DFT results

| Formula | Symmetry | Functional | Refractive index at 589 nm (at 31° from b) | Refractive index at 589 nm (at 50° from a) | Refractive index at 589 nm (at 28° from c) |
|---|---|---|---|---|---|
| C12H14N4O6 | P-1, triclinic | r2SCAN+rVV10 shifted to the HSE06 gap | 1.57 | 1.76 | 1.85 |